DFT results

| crystal | space group | method | remark | calculated electronic band gap [eV] | observed |
|---|---|---|---|---|---|
| lanthanum molybdenum oxide LaMoO<sub>5</sub> | P2<sub>1</sub>/c | HSE | - | 3.73 | - |
| calcium molybdenum oxide CaMo<sub>2</sub>O<sub>7</sub> | P2<sub>1</sub> | HSE | - | 5.29 | - |
| lithium magnesium molybdenum oxide Li<sub>2</sub>Mg<sub>2</sub>Mo<sub>3</sub>O<sub>8</sub> | Cm | GGA-PBEsol | - | 0.47 | - |
| Ti<sub>4</sub>Sb<sub>2</sub>Se<sub>3</sub>S<sub>8</sub> | P3 | HSE | - | 0.00 | - |
| lanthanum yttrium indium oxide LaY<sub>2</sub>In<sub>3</sub>O<sub>9</sub> | P6<sub>3</sub>cm | HSE | - | 3.62 | - |
| Ac<sub>3</sub>CdP<sub>3</sub>Te | R3m | r2SCANh | - | 1.07 | - |
| As<sub>2</sub>Te<sub>3</sub> | P-31c | r2SCAN+rVV10 | - | 0.41 | As2Te3 (amorphous): optical gap 0.83 eV (298 K, Tauc gap) |
| HfAu<sub>9</sub> intermetallic | C2/m | r²SCAN | - | 0.00 | - |
| strontium praseodymium indium sulfide SrPrInS<sub>4</sub> | Pnma | HSE | 4f levels left out | 2.66 | - |
| NiTiN2 | I-42d | r²SCAN | - | 0.00 | - |
| neodymium iron boride NdFeB<sub>4</sub> | Pbam | r²SCAN | 4f levels left out | 0.00 | - |
| Gd<sub>2</sub>O(CO<sub>3</sub>)<sub>2</sub> | P321 | HSE | - | 4.70 | - |
| PdTi<sub>7</sub>Si<sub>16</sub>O<sub>46</sub>(O<sub>2</sub>) | P2 | r2SCANh | - | 2.64 | - |
| Ba<sub>12</sub>Zn<sub>11</sub>Zr<sub>2</sub>SnS<sub>28</sub> | Fmm2 | HSEsol | - | 1.84 | - |
| Hf<sub>2</sub>Ti<sub>6</sub>N<sub>8</sub>Te | Cmmm | r²SCAN | - | 0.00 | - |
| GdCuMg2(BF4)8 | P-1 | HSE | - | 2.77 | - |